Computed values

- Hf2SSe3 in P3m1, As substituting for S, 1 in 4: PBE+D3(BJ) (remark: doubtful) substitution energy E_sub 2.5 eV
- MnP-type palladium monosilicide in Pnma, aluminum incorporated on the silicon sublattice, substituted fraction x = 1/16: DFT (PBEsol) substitution energy E_sub -0.6 eV
- intermetallic Th5Bi3 in P63/mcm, strontium incorporated on the thorium sublattice (8-fold site), substituted fraction x = 1/20: DFT (r2SCAN) substitution energy E_sub 0.2 eV
- ordered Hf0.8Ti0.2C in C2/m, niobium incorporated on the hafnium sublattice (site 2 of 2), substituted fraction x = 1/12: DFT (r2SCAN) substitution energy E_sub 0.6 eV
- Pb3SnSeTe3 in P4/mmm, Bi substituting for Pb (next to 1 Se and 5 Te), 1 in 12: PW91 (remark: doubtful: it includes the strain energy of another functional's geometry) substitution energy E_sub 0.7 eV
- gallium aluminum arsenide Ga2AlAs3 in I-4m2, germanium incorporated on the aluminum sublattice, substituted fraction x = 1/5: DFT (r2SCAN) (remark: doubtful: it includes the strain energy of another functional's geometry) substitution energy E_sub 2.2 eV
- intermetallic RuNi in R-3m, aluminum incorporated on the nickel sublattice, substituted fraction x = 1/16: DFT (PBE) substitution energy E_sub -1.4 eV
- TaW2N3 in P-6m2, F substituting for N (next to 6 W), 1 in 12: PET-MAD-S 1.6 (machine-learned potential) substitution energy E_sub 0.8 eV
- TaSn3Se8, Nb substituting for Sn (site 1 of 2) in a sheet, 1 in 6: MACE-MPA-0 (machine-learned potential) substitution energy E_sub -1.1 eV
- ordered Ge1.5Si1.5N4 in P-6, oxygen incorporated on the nitrogen sublattice (next to 3 Ge), substituted fraction x = 1/16: DFT (PBEsol) (remark: doubtful) substitution energy E_sub -0.2 eV
- YBi2O4Br in P4/mmm, I substituting for Br, 1 in 4: DFT (PBEsol) substitution energy E_sub 0.5 eV
- ordered Si0.125Ge0.875 in P3m1, antimony incorporated on the germanium sublattice (site 5 of 7), substituted fraction x = 1/28: DFT (r2SCAN) (remark: doubtful: it includes the strain energy of another functional's geometry) substitution energy E_sub 0.8 eV
- Al3InGa2P3As3 in Cm, Si substituting for P (site 1 of 2), 1 in 9: DFT (r2SCAN) (remark: doubtful: it includes the strain energy of another functional's geometry) substitution energy E_sub 2.3 eV
- 1T-stannic selenide in P-3m1, gallium incorporated on the tin sublattice, substituted fraction x = 1/9: PBE+D3(BJ) substitution energy E_sub 0.7 eV
- hexagonal-diamond germanium in P63/mmc, arsenic substitutional, substituted fraction x = 1/36: r2SCAN+D3(BJ) (remark: doubtful: it includes the strain energy of another functional's geometry) substitution energy E_sub 0.6 eV
- zinc orthosilicate phase II, gallium incorporated on the zinc sublattice, substituted fraction x = 1/8: DFT (PBE) substitution energy E_sub 1.0 eV
- MgCd4O5 in C2/m, In substituting for Cd (site 2 of 2), 1 in 12: DFT (PBE) (remark: doubtful: it includes the strain energy of another functional's geometry) substitution energy E_sub -0.6 eV
- ordered MgS0.5Se0.5 in C2/m, bromine incorporated on the sulfur sublattice, in-plane biaxial strain of -2.4%, (11-20) orientation (pseudocubic {110}), 1-in-9 substitution: DFT (r2SCAN) (remark: doubtful: it includes the strain energy of another functional's geometry) substitution energy E_sub 2.2 eV
- ordered Sn0.2Si0.8C in R3m, indium incorporated on the tin sublattice, substituted fraction x = 1/4: DFT (PBE) (remark: doubtful) substitution energy E_sub 0.7 eV
- platinum palladium silicide PtPdSi2 in P21/m, indium incorporated on the silicon sublattice (site 1 of 2), biaxially strained by -3% in the ordered crystal's own (010) plane, 1 out of 16: DFT (PBEsol) substitution energy E_sub 0.7 eV
- TaNbMo2Co8 in P3m1, Cr substituting for Mo (next to 12 Co, 3 Mo and 1 Ta), 1 in 6: MACE-MPA-0 (machine-learned potential) substitution energy E_sub 0.3 eV
- alpha-cadmium indium selenide, gold incorporated on the cadmium sublattice, substituted fraction x = 1/4: PW91 (remark: doubtful: it includes the strain energy of another functional's geometry) substitution energy E_sub 2.4 eV
- intermetallic BaRh2 in Fd-3m, lanthanum incorporated on the barium sublattice, substituted fraction x = 1/8: DFT (r2SCAN) substitution energy E_sub -2.0 eV
- gallium aluminum nitride Ga5AlN6 in Cm, phosphorus incorporated on the nitrogen sublattice (site 3 of 6), substituted fraction x = 1/18: DFT (PBEsol) substitution energy E_sub 2.6 eV
- β-MoSi2 in P6222, Ga substituting for Si, 1 in 18: PET-MAD-S 1.6 (machine-learned potential) substitution energy E_sub 0.1 eV
- Ge7Si5 in P1, arsenic incorporated on the germanium sublattice (next to 3 Ge and 1 Si), substituted fraction x = 1/21: PET-OMAD-S (machine-learned potential) substitution energy E_sub 0.4 eV
- TlGaTe2 (thallium gallium ditelluride) in I4/mcm, germanium incorporated on the gallium sublattice, substituted fraction x = 1/8: SevenNet-l3i5 (machine-learned potential) substitution energy E_sub 0.8 eV
- cobalt nickel silicide CoNi3Si8 in P4/mmm, aluminum incorporated on the nickel sublattice (site 1 of 2), substituted fraction x = 1/12: MACE-MPA-0 (machine-learned potential) substitution energy E_sub 2.7 eV
- TaSiAs in P4/nmm, germanium incorporated on the silicon sublattice, substituted fraction x = 1/8: DFT (PBEsol) substitution energy E_sub 0.5 eV
- Ge2Sc2Te5 in P-3m1, tin incorporated on the scandium sublattice, substituted fraction x = 1/8: PET-MAD-S 1.6 (machine-learned potential) (remark: doubtful: it includes the strain energy of another functional's geometry) substitution energy E_sub 2.8 eV
- NaFeAs (sodium iron arsenide) in P4/nmm, tungsten incorporated on the sodium sublattice, substituted fraction x = 1/8: SevenNet-l3i5 (machine-learned potential) substitution energy E_sub 1.5 eV
- PtSTe in P-3m1, bismuth incorporated on the tellurium sublattice, substituted fraction x = 1/8: PET-MAD-S 1.6 (machine-learned potential) (remark: doubtful: it includes the strain energy of another functional's geometry) substitution energy E_sub 0.1 eV